Formula	Case	Method	Remark	Result
CoSi on Si(100), with segregated N	-	r2SCAN	-	specific interfacial energy 1.28 J/m^2
SrHfO3/KNbO3 on Sr0.5Pb0.5HfO3(001)	-	a dielectric-dependent hybrid + spin-orbit coupling	-	valence-band offset (SrHfO3 minus KNbO3) -0.755 eV; theoretical band gap of SrHfO3 6.438 eV; theoretical band gap of KNbO3 2.697 eV
W3Be/a-ZrO2 stack	-	r2SCAN with HSE06 band edges	a learned potential made the glass; doubtful	p-type Schottky barrier 3.861 eV
a-Er0.8Ba0.2O0.85N0.37 deposited on GaN	-	r2SCAN with hybrid band edges	a learned potential made the glass; this method failed a lab check: barrier for electrons; 4f levels left out	conduction-band offset ΔEc (Er0.8Ba0.2O0.85N0.37 relative to GaN) 0.727 eV
crystalline AlRu/a-HfO2 stack, interfacial oxygen 4.5 nm⁻²	-	r2SCAN	a learned potential made the glass; this method failed its lab check	EWF 4.253 eV
tetragonal AlGaAs2(100) [zincblende (110)] with a hexagonal La(0001) overlayer	-	r2SCAN+rVV10	-	shortest interfacial contact distance 2.94 Å; interface dipole Δ -1.13 eV
TiN(001) on MgAl2O4(001) (spinel structure)	-	r2SCAN+rVV10	-	interfacial distance 2.08 Å
crystalline TaVC2/a-HfO2 stack, interfacial oxygen 2 nm⁻²	-	r2SCAN	a learned potential made the glass; this method failed its lab check	EWF 4.800 eV
monoclinic Rb2PaF7(001) on top of monoclinic GdTaO4(11-1)	-	r2SCAN+rVV10 with HSE06 band edges	4f levels left out	valence-band offset (Rb2PaF7 minus GdTaO4) -2.26 eV; conduction-band offset (Rb2PaF7 minus GdTaO4) -1.94 eV
bilayer with W0.75Mo0.25S2 on top of MoTe2	-	r2SCAN+rVV10 with HSE06 band edges	-	conduction-band offset (W0.75Mo0.25S2 minus MoTe2) -0.155 eV
As in place of Si at the interface of PtSi(001) on Si(001)	0.84×10¹⁴ per cm²	r2SCAN	a nearly equal site gives another shift; the Fermi level reaches a band edge; an idealized interface; this method failed its lab check	Schottky barrier height for electrons, φBn 0.60 eV; p-type Schottky barrier height 0.18 eV
crystalline MoZrN2 on amorphous ZrO2 with 4.5 O/nm² between them	-	r2SCAN	a learned potential made the glass; this method failed its lab check	EWF 4.474 eV
hexagonal WN(10-10) with a cubic MgO(100) overlayer	-	r2SCAN+rVV10	an idealized interface; this method failed its lab check	reciprocal of the frozen-ion interface capacitance per unit area 0.2 m²/F; EOT increase with ions held fixed 0.1 Å
NbNi3 on 3C-SiC(110)	-	r2SCAN with HSE06 band edges	this method failed its lab check	n-type Schottky barrier 0.51 eV; p-type Schottky barrier 1.71 eV
Co(0001) on WO3(001) (monoclinic tungsten trioxide structure)	-	r2SCAN+rVV10	this method failed a lab check: a work of adhesion's change between two substrates	separation work 1.01 J/m^2; work of adhesion (lesser of the work of separation and twice the metal surface energy) 1.01 J/m^2; contact angle θ 127 degrees
tetragonal ZnSnAs2(101) on top of tetragonal CuInSe2(101), fit 2	-	r2SCAN+rVV10 with dielectric-dependent hybrid r2SCAN band edges	this method missed its lab check	valence-band offset (ZnSnAs2 minus CuInSe2) 0.42 eV; conduction-band offset (ZnSnAs2 minus CuInSe2) 0.27 eV
cubic MnO(100) on top of cubic CaS(100)	-	r2SCAN+rVV10 with HSE06 band edges	-	valence-band offset (MnO minus CaS) 0.26 eV; conduction-band offset (MnO minus CaS) -0.13 eV
Au3In on InGaAs2(001)	-	r2SCAN	-	specific interfacial energy 0.31 J/m^2
Ni3Mo on amorphous Al2O3	-	r2SCAN with HSE06 band edges	a learned potential made the glass; doubtful	p-type Schottky barrier 3.98 eV
Sn in place of Si at the interface of C49-TiSi2(010) on Si(001)	1.69×10¹⁴ per cm²	HSE06	the contact is strongly strained; an idealized interface; the same calculation in r2SCAN failed its lab check	segregation energy from bulk Si -0.30 eV; difference in dopant formation energy, interface minus bulk C49-TiSi2 -1.54 eV; E_bulk(impurity in C49-TiSi2) − E_bulk(impurity in Si) 1.24 eV
Rh2Sb on Ge(100)	-	r2SCAN	-	specific interfacial energy 0.23 J/m^2
largely disordered Ag3Y/a-HfO2 stack, interfacial oxygen 7 nm⁻²	-	r2SCAN	a learned potential made the glass	metal work function after separation from the dielectric 3.617 eV
junction between GaSb0.25As0.75 and AlAs, strained to GaAs (001)	-	HSE06 + spin-orbit coupling	-	conduction-band offset (AlAs minus GaSb0.25As0.75) 0.047 eV; valence-band offset (GaSb0.25As0.75 minus AlAs) 0.983 eV; theoretical band gap of GaSb0.25As0.75 0.941 eV; theoretical band gap of AlAs 1.971 eV
orthorhombic BaZnOS(010) with a tetragonal TiAl(110) overlayer	-	r2SCAN+rVV10	this method failed a lab check: work of separation	ideal work of separation (W_sep) 0.97 J/m^2